Calculated properties

## nitrogen incorporated in place of oxygen in an amorphous In-Ga-O network (In-to-Ga ratio of 1 to 5), O site, pre-defect bonds 1.86/1.89 Å to Ga and 2.08 Å to In, EF = EC, vs. ½N2 and ½O2
HISS results
remark: a learned potential made the glass; not checked against measurements, and a related check on crystals missed; a single hole may be bound too weakly; one site in one model
energy required to form the defect in charge state 0: 4.66 eV